crystal & space group & system & method & remark & result & expt. \\
\hline
PdNiSi & P3m1 & +1.5% uniaxial strain along [1-100], other dimensions held & DFT-r2SCAN & doubtful: it relaxed to a cell whose proportions differ from the given one's by over 8% & density of states within about 0.2 eV of the Fermi level 0.397 states/eV per atom; energy relative to the unstrained cell 2.305 meV/atom; uniaxial stress, positive in tension 3.889 GPa & - \\
LaSc$_{5}$Al$_{2}$O$_{12}$ & Cm, #8 & - & DFT-PBE & - & calculated smallest direct gap 3.969 eV & - \\
HfCo$_{2}$ & Fd$\bar{3}$m, #227 & - & DFT (LDA) & - & calculated band gap 0.0 eV & - \\
AlLaFe$_{2}$O$_{6}$ & R3, #146 & - & DFT-PBE & - & net moment 0.0 μB/atom & - \\
Ga$_{2}$PAs & Pmn2$_{1}$, #31 & - & DFT-r2SCAN & - & lattice constant a 3.932 Å; lattice constant b 7.867 Å; lattice constant c 5.548 Å; density 4.748 g/cm³; mean distance to the nearest neighbour 2.381 Å; shortest distance from Ga to its first shell of neighbours 2.361 Å & - \\
Re$_{3}$B & Cmcm, #63 & +2% axial strain in the [100] direction & DFT-PBE & - & density of states within about 0.2 eV of the Fermi level 0.586 states/eV per atom; energy relative to the unstrained cell 6.694 meV/atom; uniaxial stress, positive in tension 8.006 GPa & - \\
MnRu$_{11}$C$_{4}$ & Amm2, #38 & - & DFT-PBE & - & net moment 0.1 μB/atom & - \\
Rb$_{2}$TlSbCl$_{6}$ & Fm$\bar{3}$m, #225 & - & HSE06@PBE & - & calculated smallest direct gap 1.768 eV & - \\
zircon-type ThGeO$_{4}$ & - & -3% axial strain along [100] at fixed cross-section & DFT-r2SCAN & - & calculated band gap 4.6 eV & - \\
HfSnPtSe$_{6}$ & P3m1, #156 & - & HSEsol & doubtful: the step to a band edge, which was taken from another method's bands, may not hold here & calculated smallest direct gap 1.385 eV & - \\
In$_{5}$Ga$_{2}$P$_{4}$As$_{3}$ & R3m, #160 & - & AM05 & - & calculated band gap 0.0 eV & - \\
AlBN$_{2}$ & - & two-dimensional structure & DFT (LDA) & - & mean in-plane Young's modulus of the sheet 154.7 N/m & - \\
YZnTlC$_{2}$ & P$\bar{4}$m2, #115 & - & DFT-r2SCAN & doubtful: it includes the strain energy of another functional's geometry & energy of formation 0.8 eV/atom & - \\
Na$_{4}$HgSb$_{2}$ & R$\bar{3}$m, #166 & - & DFT-PBEsol & without LO-TO splitting & top optical phonon 189 cm-1 & - \\
Li2RhIn & F-43m & - & DFT-PBEsol & - & density 6.379 g/cm³; mean distance to the nearest neighbour 2.695 Å; lattice constant a 6.224 Å; mean distance from the Rh site to its 8 nearest neighbours 2.695 Å & - \\
RbAgF3 & Pm-3m & started as Cmmm & SevenNet-0 (machine-learned potential) & - & energy of formation -1.8 eV/atom & - \\
Cu$_{2}$NiSnS$_{4}$ & Fmm2, #42 & - & DFT-r2SCAN & - & density of states within about 0.4 eV of the Fermi level 0.594 states/eV per atom & - \\
LiNbO3-type LiTaO$_{3}$ & - & (0001)-plane biaxial strain: +1.5% & DFT-PBEsol & without LO-TO splitting & top optical phonon 901 cm-1 & - \\
YScGaN$_{3}$ & P3m1, #156 & - & GW (G0W0@PBE) & - & calculated band gap 1.5 eV & - \\
Na$_{2}$Ag$_{2}$SeTe & P4mm, #99 & - & PET-MAD-S 1.6 (machine-learned potential) & without LO-TO splitting & top optical phonon 167 cm-1 & - \\
CsBr & Fm$\bar{3}$m, #225 & using the CsCl cell parameters & DFT (LDA) & - & calculated band gap 4.3 eV & unstrained CsBr (CsCl type, Pm-3m): band gap 7.3 eV (mostly low-temperature values) \\
NaLuO$_{2}$ & I4$_{1}$/amd, #141 & - & DFT-PBE & - & volume 13 Å³/atom & - \\
CdZn4S5 & I-4m2 & - & DFT-PBE & - & elastic Debye temperature 313.8 K & - \\
α-Sn & Fd$\bar{3}$m, #227 & - & DFT-r2SCAN & - & Poisson's ratio (Hill average) 0.256; Vickers hardness (empirical estimate) 3.821 GPa; longitudinal speed of sound in a polycrystal 3.723 km/s; transverse speed of sound in a polycrystal 2.131 km/s; elastic Debye temperature 214.7 K & Debye temperature 210 K (gray, calorimetric, low-temperature limit); Sn (I41/amd): Vickers hardness 7 kgf/mm², or 0.069 GPa (microhardness), longitudinal speed of sound 3.32 km/s (293 K, isotropic solid), transverse speed of sound 1.67 km/s (293 K, isotropic solid); Sn (tetragonal, I41/amd): Poisson's ratio 0.33 (298 K) \\